## W6Mo (R-3), (11-20) slab, 6.0 Å slab
PBE results
E_surf: 3.62 J m-2

## Co3Ni2 (C2/m)
PBEsol results
net spin moment: 1.27 Bohr magnetons per atom
experimental value: Co0.6Ni0.4 (alloy, Fm-3m): saturation moment per atom = 1.33 μB

## WAl5 (P6_322), (10-10) slab, 8.5 Å slab
PBE results
average nearest-neighbor distance ⟨d_NN⟩: 2.672 Å
separation of the film's two opposite outermost atomic planes: 7.191 Å
shortest interatomic distance: 2.600 Å

## AuAsP2Se7 (C2), sheet, 1 layer
LDA results
remark: doubtful
hole effective mass (harmonic mean over directions): 0.608 mₑ

## TiSSe (P6_3mc), two-dimensional (2D) nanosheet, 2 monolayers
PBE+D3(BJ) results
energy of cleavage: 0.50 J m-2

## Al2InB3SbAs5 (Cm)
PBEsol results
volume: 19.5 Å³/atom

## In2SeS (Pmn2_1), (100) slab, 8.2 Å slab
r2SCAN results
remark: doubtful: it includes the strain energy of another functional's geometry
E_surf: 0.50 J m-2

## sodium aurate (C2/m), (100) slab, 6.0 Å slab
LDA results
ionization energy: 6.01 eV

## dhcp Al (P63/mmc), (0001) surface, 16.5 Å film
PBE results
work function Φ: 4.09 eV
experimental value: Al (Fm-3m): work function = 4.25 eV (approximate value)

## MoGe (P2_13)
PBE results
calculated band gap: 0.00 eV

## GaAlNAs (P3m1), point defect Fe_Ga (4-fold site), 1 in every 8 substituted
PBEsol results
unit-cell edge length a: 3.481 Å
unit-cell parameter c: 12.02 Å
mean distance between the dopant and its 4 nearest neighbours: 2.219 Å
atomic volume change ΔΩ/Ω_0: -2.733 %

## Ti2ReRu (Fm-3m)
PBE results
unit-cell edge length a: 6.196 Å
crystal density: 10.69 g/cm³
average nearest-neighbor distance ⟨d_NN⟩: 2.683 Å
shortest interatomic distance: 2.683 Å

## NbSnPtSe2S4, two-dimensional (2D) nanosheet
PBEsol results
remark: doubtful
DOS near E_F (about ±0.4 eV): 0.385 states/eV per atom

## TaNbP2 (Imm2), (100) slab, 9.9 Å slab
PBE results
remark: doubtful: it includes the strain energy of another functional's geometry
E_surf: 2.75 J m-2

## L12 Fe3Ge, (111) slab, 4.1 Å slab
LDA results
calculated band gap: 0.00 eV

## ZnTiO3 (Pna21), (010) surface, 10.2 Å film
MACE-MPA-0 (machine-learned potential) results
E_surf: 1.06 J m-2